Computed values

bare C54-TiSi2(001), C atom (in C4F5; bonded to 2 F and 2 C; one of 2 alike) of reacted octafluorocyclobutane (split into F (on Ti), C4F5 (on Ti) and 2 × F (on Si and Ti)), coverage 0.64 per nm² by r²SCAN+rVV10 (remark: the thin slab distorts; the surface is metastable, as it has a lower form; other products may be lower) -> C-F bond length (min) 1.35 angstrom, max. C-F bond distance 1.36 angstrom, lower end of the C–C bond-length range 1.53 angstrom, largest bonded C–C distance 1.56 angstrom, height along the surface normal, measured from the adsorbate-free slab's topmost heavy atom 3.3 angstrom
(2×2) phase of fcc-site O on Ir(111) at 1/4 ML coverage, C atom (in C2F3O2; bonded to 3 F and C) of reacted CF3COOH (split into C2F3O2 (on Ir) and H (on O)), θ = 0.98 nm⁻² by r²SCAN+rVV10 (remark: other products may be lower) -> C-F bond length (min) 1.33 angstrom, max. C-F bond distance 1.34 angstrom, d(C–C) 1.54 angstrom, height along the surface normal, measured from the adsorbate-free slab's topmost heavy atom 3.0 angstrom
dried a-SiO2 with strained, exposed Si atoms and 1.4 free OH groups per nm², C atom (in CF2; bonded to 2 F, and to O and Si of the surface) of reacted CF2 (inserted into a surface Si-O bond), θ = 0.69 nm⁻² by r²SCAN+rVV10 (remark: one small patch, and a learned potential made the glass; the surface is metastable, as it has a lower form; other products may be lower) -> C-F bond length (min) 1.36 angstrom, max. C-F bond distance 1.37 angstrom, bond length between adsorbate C and surface O 1.37 angstrom, bond length between adsorbate C and surface Si 1.93 angstrom, height along the surface normal, measured from the adsorbate-free slab's topmost heavy atom -0.7 angstrom